DFT results

crystal & space group & system & method & remark & result \\
\hline
GaAlAsSb & Cm & (010) surface, 5.3 Å film & r²SCAN+D3(BJ) & - & density of states within about 0.2 eV of the Fermi level 0.291 states/eV per atom \\
Au$_3$Ag$_2$In$_4$ & P3m1 & neutral antisite In on the Ag sublattice (InAg) (10-fold site), 36-atom cell, from the pure elements & rMS-RPBEl & doubtful: it includes the strain energy of another functional's geometry & defect formation energy -0.7 eV \\
SrAg$_2$Si$_2$ & I4/mmm & Ba replacing Sr (BaSr), 1 in 5 & PBEsol & - & density of states within about 0.4 eV of the Fermi level 0.312 states/eV per atom \\
CsCuCdSe$_2$ & Cmme & I replacing Se (ISe), 1 in 12 & r2SCAN & - & mean distance from the doped site to its nearest neighbour 2.998 Å; change in volume per atom 0.172 % \\
CsRbH$_2$Br$_3$Cl & C2 & - & r2SCAN & - & bulk modulus 12 GPa \\
SrSe$_2$ & C2/c & - & rev-vdW-DF2 & - & calculated band gap 0.6 eV \\
(10-10)-oriented V$_6$Au surface & R-3 & 6.4 Å film & r2SCAN & - & density of states within about 0.2 eV of the Fermi level 1.171 states/eV per atom \\
Fe2Pt3Ni4 & C2/m & - & HSE06 & - & energy of formation -0.4 eV/atom \\